crystal & symmetry & case & method & remark & surface energy [J/m2] & measured \\
\hline
CsCl-type RhFe & - & (110) slab, slab thickness = 6.4 Å & GGA-PBE & - & 1.93 & - \\
ordered Ta$_{0.5}$Nb$_{0.5}$As$_{0.5}$P$_{0.5}$ & Imm2 & (010) slab, slab thickness = 6.8 Å & r²SCAN & doubtful: it includes the strain energy of another functional's geometry & 2.54 & - \\
V$_2$N & I4$_1$/amd & (110) slab, slab thickness = 5.6 Å & PET-MAD-S 1.6 (machine-learned potential) & - & 3.11 & - \\
ordered Zr$_{0.5}$Ti$_{0.5}$Si$_2$ & F222 & (110) slab, slab thickness = 8.6 Å & PET-OMAD-S (machine-learned potential) & - & 2.11 & - \\
In$_2$YN$_3$ & Immm & (001) slab, slab thickness = 19.9 Å & GGA-PBEsol & doubtful: it includes the strain energy of another functional's geometry & 2.18 & - \\
Mn$_2$LaSi$_2$ & I4/mmm & (101) slab, slab thickness = 7.4 Å & GGA-PBE & doubtful: it includes the strain energy of another functional's geometry & 1.76 & - \\
4H-Ag & P63/mmc & (10-10) surface, 7.6 Å film & SCC-DFTB (tight binding) & - & 1.12 & Ag (Fm-3m): mean surface energy 1.14 J/m² \\
SnPb$_4$S$_2$Te$_3$ & R$\bar{3}$m & (11$\bar{2}$0) slab, slab thickness = 4.4 Å & r²SCAN & - & 0.17 & - \\
ordered GaAs$_{0.2}$Sb$_{0.8}$ & Cm & (010) slab, slab thickness = 4.3 Å & LDA & doubtful: it includes the strain energy of another functional's geometry & 0.58 & - \\
ordered In$_{0.2}$Ga$_{0.6}$Al$_{0.2}$As & Cm & (010) slab, slab thickness = 8.3 Å & PET-OMAD-S (machine-learned potential) & - & 0.62 & - \\
chalcopyrite AgGaS2 & I-42d & (110) surface, 10.2 Å film & GGA-PBE & - & 0.33 & - \\
orthorhombic PbF$_2$ & - & (001) slab, slab thickness = 7.8 Å & GGA-PBE & - & 0.16 & - \\
SnNaN & P6$_3$mc & (11$\bar{2}$0) slab, slab thickness = 6.6 Å & GGA-PBEsol & - & 0.89 & - \\
In2Al2PAs3 & Cm & (010) surface, 4.1 Å film & LDA & doubtful: it includes the strain energy of another functional's geometry & 0.66 & - \\
zeta-Fe2N-type CV$_2$ & - & (010) slab, slab thickness = 11.4 Å & PET-OMAD-S (machine-learned potential) & - & 3.47 & - \\
ZnS & R3m & (11$\bar{2}$0) slab, slab thickness = 9.6 Å & PET-MAD-S 1.6 (machine-learned potential) & - & 0.52 & - \\